{"compound": "gaseous BaBr", "system": "name: barium monobromide", "method": "ωB97X-D3(BJ)", "r(Ba-Br) [Å]": 2.774}